DFT results

Calculations on layered hexagonal (held flat) AlN with Ca on 8.33% of the cation sites and Si on 8.33% of the cation sites (clamped to the wurtzite phase's (0001) plane at 0% biaxial strain, one quasi-random Al40Ca4Si4N48 cell) with HSE06 on r²SCAN+rVV10 geometries (remark: not checked against measurements) yield a valence band maximum relative to that of the wurtzite film, aligned at the anions of 0.79 eV and a CBM relative to the wurtzite film's CBM (anion-aligned) of 0.66 eV.
Calculations on layered hexagonal (held flat) AlN with Sc on 8.33% of the cation sites (clamped to the wurtzite phase's (0001) plane at -3% biaxial strain, one quasi-random Al44Sc4N48 cell) with HSE06 on r²SCAN+rVV10 geometries (remark: not checked against measurements) yield a valence band maximum relative to that of the wurtzite film, aligned at the anions of 1.70 eV and a CBM relative to the wurtzite film's CBM (anion-aligned) of -0.12 eV.
With HSE06 on r²SCAN+rVV10 geometries, we obtain for Lu-doped layered hexagonal AlN (16.7% of cation sites, layers held flat) (ε$_{xx}$ = ε$_{yy}$ = -3% referred to the wurtzite phase's (0001) plane, one SQS realization, Al$_{40}$Lu$_8$N$_{48}$) (remark: not checked against measurements) a valence band maximum relative to that of the wurtzite film, aligned at the anions of 0.98 eV and a CBM relative to the wurtzite film's CBM (anion-aligned) of -0.13 eV.
With HSE06 on r²SCAN+rVV10 geometries, we obtain for Ga-doped layered hexagonal Al$_{0.67}$Sc$_{0.33}$N (8.33% of cation sites, layers held flat) (ε$_{xx}$ = ε$_{yy}$ = -2% referred to the wurtzite phase's (0001) plane, one SQS realization, Al$_{28}$Sc$_{16}$Ga$_4$N$_{48}$) (remark: not checked against measurements) a valence band maximum relative to that of the wurtzite film, aligned at the anions of 1.51 eV and a CBM relative to the wurtzite film's CBM (anion-aligned) of -0.60 eV.
Calculations on Y-doped layered hexagonal AlN (16.7% of cation sites, layers held flat) (ε$_{xx}$ = ε$_{yy}$ = +1% referred to the wurtzite phase's (0001) plane, one SQS realization, Al$_{40}$Y$_8$N$_{48}$) with HSE06 on r²SCAN+rVV10 geometries (remark: not checked against measurements) yield a valence band maximum relative to that of the wurtzite film, aligned at the anions of 1.23 eV and a CBM relative to the wurtzite film's CBM (anion-aligned) of -0.15 eV.
With HSE06 on r²SCAN+rVV10 geometries, we obtain for Lu-doped layered hexagonal AlN (8.33% of cation sites, layers held flat) (ε$_{xx}$ = ε$_{yy}$ = +2% referred to the wurtzite phase's (0001) plane, one SQS realization, Al$_{44}$Lu$_4$N$_{48}$) (remark: not checked against measurements) a valence band maximum relative to that of the wurtzite film, aligned at the anions of 1.24 eV and a CBM relative to the wurtzite film's CBM (anion-aligned) of 0.50 eV.
Calculations on layered hexagonal (held flat) Al0.75Sc0.25N with Y on 16.7% of the cation sites (clamped to the wurtzite phase's (0001) plane at +1% biaxial strain, one quasi-random Al28Sc12Y8N48 cell) with HSE06 on r²SCAN+rVV10 geometries (remark: not checked against measurements) yield a valence band maximum relative to that of the wurtzite film, aligned at the anions of 1.14 eV and a CBM relative to the wurtzite film's CBM (anion-aligned) of -0.59 eV.
Calculations on layered-hexagonal ZnO with zero layer buckling imposed (pinned to the wurtzite polymorph's (0001) surface mesh, biaxial in-plane strain of +2%) with HSE06 on r²SCAN+rVV10 geometries (remark: not checked against measurements) yield a valence band maximum relative to that of the wurtzite film, aligned at the anions of 0.12 eV and a CBM relative to the wurtzite film's CBM (anion-aligned) of 0.40 eV.
Calculations on layered-hexagonal AlN with zero layer buckling imposed (pinned to the wurtzite polymorph's (0001) surface mesh, biaxial in-plane strain of -3%) with HSE06 on r²SCAN+rVV10 geometries (remark: not checked against measurements) yield a valence band maximum relative to that of the wurtzite film, aligned at the anions of 1.63 eV and a CBM relative to the wurtzite film's CBM (anion-aligned) of 0.73 eV.
With HSE06 on r²SCAN+rVV10 geometries, we obtain for Y-doped layered hexagonal GaN (16.7% of cation sites, layers held flat) (ε$_{xx}$ = ε$_{yy}$ = +1% referred to the wurtzite phase's (0001) plane, one SQS realization, Ga$_{40}$Y$_8$N$_{48}$) (remark: not checked against measurements) a valence band maximum relative to that of the wurtzite film, aligned at the anions of 0.44 eV and a CBM relative to the wurtzite film's CBM (anion-aligned) of 0.14 eV.